Computed values

DD-RSH-CAM run on ScAl7N8 [Cm], Pd_Al, ordered-alloy cell, site 2a, N coordination number 4, mean interatomic distance to these N atoms 1.91 Å finished: E_ZPL (electron capture, initial charge 0) = 3.43 eV, Franck–Condon shift for electron capture at charge 0 = 0.61 eV, mean phonon energy ħω for electron capture at q = 0 = 78 meV, lower bound on the HR factor for electron capture at charge 0 = 7.8, classical electron capture barrier ΔEb (initial charge 0) = 3.26 eV, peak photon energy emitted if electron capture by the 0 charge state is radiative = 2.82 eV
r2SCAN with HSE06 band edges run on MgAl2O4 spinel [Fd-3m], Sn on Al's site (remark: this method missed its lab check on levels) finished: 0–0 transition energy for hole capture starting from charge state -1 = 5.34 eV, reorganization energy for hole capture by the q = -1 defect = 1.60 eV, average phonon energy for hole capture in charge state -1 = 60 meV, lower limit of the Huang-Rhys parameter for hole capture at q = -1 = 26.6, classical hole capture barrier (q = -1) = 2.17 eV, full width at half maximum of the emission band at 300 K for hole capture at charge -1 = 0.81 eV
r2SCAN with HSE06 band edges run on B-tantalum pentoxide, Co_Ta (remark: this method missed its lab check on levels) finished: 0–0 transition energy for hole capture starting from charge state -3 = 2.75 eV, reorganization energy for hole capture by the q = -3 defect = 0.76 eV, average phonon energy for hole capture in charge state -3 = 81 meV, lower limit of the Huang-Rhys parameter for hole capture at q = -3 = 9.4, classical hole capture barrier (q = -3) = 1.30 eV, full width at half maximum of the emission band at 300 K for hole capture at charge -3 = 0.61 eV
HSE06 run on MgZn3Se4 [P-43m], Sb_Se, alloy with ordered site occupancies (remark: not checked against measurements) finished: E_ZPL (electron capture, initial charge 0) = 1.33 eV, Franck–Condon shift for electron capture at charge 0 = 0.48 eV, mean phonon energy ħω for electron capture at q = 0 = 27 meV, lower bound on the HR factor for electron capture at charge 0 = 18.1, classical electron capture barrier ΔEb (initial charge 0) = 0.37 eV, peak photon energy emitted if electron capture by the 0 charge state is radiative = 0.85 eV
DD-RSH-CAM run on MgZnO2 [Pmc21], K_Mg, alloy with ordered site occupancies (remark: this method missed its lab check on levels) finished: E_ZPL (electron capture, initial charge 0) = 3.20 eV, Franck–Condon shift for electron capture at charge 0 = 1.21 eV, mean phonon energy ħω for electron capture at q = 0 = 49 meV, lower bound on the HR factor for electron capture at charge 0 = 24.7, classical electron capture barrier ΔEb (initial charge 0) = 0.81 eV, peak photon energy emitted if electron capture by the 0 charge state is radiative = 1.99 eV
HSE06 run on InAl3As4 [P-43m], Zr_In, alloy with ordered site occupancies (remark: this method missed its lab check on levels) finished: 0–0 transition energy for hole capture starting from charge state 0 = 1.39 eV, reorganization energy for hole capture by the q = 0 defect = 0.13 eV, photoluminescence peak energy for radiative recombination of a valence-band hole with the defect in charge state 0 = 1.26 eV, full width at half maximum of the emission band at 300 K for hole capture at charge 0 = 0.19 eV
r2SCAN with HSE06 band edges run on α-niobium dioxide, C_O, 16f Wyckoff site, 3 Nb neighbours, mean distance 2.04 Å (remark: a lower state may be missing; a charge may not be stable) finished: 0–0 transition energy for hole capture starting from charge state -1 = 0.98 eV, reorganization energy for hole capture by the q = -1 defect = 0.44 eV, classical hole capture barrier (q = -1) = 0.17 eV
DD-RSH-CAM run on Zn4SeS3 [P-43m], B_S, alloy with ordered site occupancies finished: E_ZPL (electron capture, initial charge 0) = 1.91 eV, Franck–Condon shift for electron capture at charge 0 = 0.53 eV, mean phonon energy ħω for electron capture at q = 0 = 28 meV, lower bound on the HR factor for electron capture at charge 0 = 19.2, classical electron capture barrier ΔEb (initial charge 0) = 0.89 eV, peak photon energy emitted if electron capture by the 0 charge state is radiative = 1.38 eV
HSE06 run on zinc-blende boron nitride, Mn_i (remark: a lower state may be missing; a charge may not be stable; this method missed its lab check on levels) finished: 0–0 transition energy for hole capture starting from charge state 0 = 4.77 eV, reorganization energy for hole capture by the q = 0 defect = 0.68 eV, average phonon energy for hole capture in charge state 0 = 115 meV, lower limit of the Huang-Rhys parameter for hole capture at q = 0 = 6.0, classical hole capture barrier (q = 0) = 6.11 eV, photoluminescence peak energy for radiative recombination of a valence-band hole with the defect in charge state 0 = 4.08 eV
HSE06 run on rutile germanium dioxide [P42/mnm], Mn_Ge (remark: this method missed its lab check on levels) finished: 0–0 transition energy for hole capture starting from charge state -1 = 2.48 eV, reorganization energy for hole capture by the q = -1 defect = 1.06 eV, average phonon energy for hole capture in charge state -1 = 84 meV, lower limit of the Huang-Rhys parameter for hole capture at q = -1 = 12.7, classical hole capture barrier (q = -1) = 0.47 eV, photoluminescence peak energy for radiative recombination of a valence-band hole with the defect in charge state -1 = 1.42 eV
HSE06 run on hexagonal molybdenum ditelluride, K_Mo finished: 0–0 transition energy for hole capture starting from charge state -2 = 0.68 eV, reorganization energy for hole capture by the q = -2 defect = 0.05 eV, photoluminescence peak energy for radiative recombination of a valence-band hole with the defect in charge state -2 = 0.63 eV, full width at half maximum of the emission band at 300 K for hole capture at charge -2 = 0.12 eV
DD-RSH-CAM run on Mg3CdTe4 [P-43m], Rh_Mg, alloy with ordered site occupancies finished: 0–0 transition energy for hole capture starting from charge state -1 = 2.00 eV, reorganization energy for hole capture by the q = -1 defect = 0.32 eV, average phonon energy for hole capture in charge state -1 = 19 meV, lower limit of the Huang-Rhys parameter for hole capture at q = -1 = 17.3, classical hole capture barrier (q = -1) = 2.18 eV, photoluminescence peak energy for radiative recombination of a valence-band hole with the defect in charge state -1 = 1.68 eV